Computed values

Formula; Space group; System; Functional; Result
IrMoO5; Amm2; -0.8% biaxial strain in the (001) plane; PET-OMat-S (machine-learned potential); "energy relative to the unstrained cell 2.840 meV/atom; mean in-plane stress, positive in tension -4.270 GPa"
BaSrTiRuO6; P4mm; biaxial ε_∥ = -2.25%, (110) plane; CHGNet 0.3.0 (machine-learned potential); "energy relative to the unstrained cell 11.14 meV/atom; mean in-plane stress, positive in tension -6.386 GPa"
Sr2HfTiO6; Amm2; +2.4% shear deformation between [001] and [100]; PET-MAD-S 1.6 (machine-learned potential); "energy relative to the unstrained cell 1.939 meV/atom; shear stress 1.961 GPa"
K4NaAgCl6; Cmmm; +2.25% shear deformation between [010] and [001]; DFT (PBE); "energy relative to the unstrained cell 0.326 meV/atom; shear stress 0.160 GPa"
Co3InPbS2; R-3m; biaxial ε_∥ = -4.5%, (0001) plane; DFT (PBEsol); "energy relative to the unstrained cell 59.56 meV/atom; mean in-plane stress, positive in tension -14.91 GPa"
InGaN2; P3m1; +2.4% [1-100] uniaxial strain, lateral dimensions fixed; DFT (PBE); "energy relative to the unstrained cell 5.430 meV/atom; uniaxial stress, positive in tension 5.312 GPa"
TiTaAl6; Cmmm; -1.5% biaxial strain in the (001) plane; PET-MAD-S 1.6 (machine-learned potential); "energy relative to the unstrained cell 6.414 meV/atom; mean in-plane stress, positive in tension -4.607 GPa"
GeTiCSn; Pmm2; biaxial ε_∥ = +1%, (001) plane; PET-OMAD-S (machine-learned potential); "energy relative to the unstrained cell 0.633 meV/atom; mean in-plane stress, positive in tension 0.507 GPa"
CuAu-ordered GaAlN2; P-4m2; uniaxial strain ε = -3% along [001]; DFT (PBE); "energy relative to the unstrained cell 5.103 meV/atom; uniaxial stress, positive in tension -4.606 GPa"
TaNi2; I4/mmm; +2.25% biaxial strain in the (100) plane, other dimensions held; MACE-MPA-0 (machine-learned potential); "energy relative to the unstrained cell 18.18 meV/atom; mean in-plane stress, positive in tension 9.198 GPa"
Mg2Sn2As3; R3m; biaxial ε_∥ = -3%, (10-10) plane; PET-OMAD-S (machine-learned potential); "energy relative to the unstrained cell 9.885 meV/atom; mean in-plane stress, positive in tension -2.403 GPa"
alpha-quartz SiO2; P3221; biaxial ε_∥ = +1.5%, (11-20) plane; non-SCC DFTB (tight binding); "energy relative to the unstrained cell 1.213 meV/atom; mean in-plane stress, positive in tension 1.074 GPa"